First-principles data

Calculations on the Nb-Fe-Cu compound Nb₄FeCu (P4/mbm, no. 127) (superlattice, 2/2 stacking) with SevenNet-l3i5 (machine-learned potential) yield an average volume per atom of 16.1 Å³ per atom.
With HISS, we obtain for the zirconium platinum cobalt germanide Zr₂PtCo₃Ge₄ (P4̄m2, no. 115) an average volume per atom of 14.6 Å³ per atom.
Calculations on InHg₂LiSe₂S₂ (P4̄, no. 81) (superlattice, 2/2 stacking) with DFT-r2SCAN yield an average volume per atom of 26.0 Å³ per atom.
With HSE12s+SOC, we obtain for GaAlIn₂Ti₂Hf₂ (Pmm2, no. 25) (superlattice, 1/1 stacking) an average volume per atom of 18.7 Å³ per atom.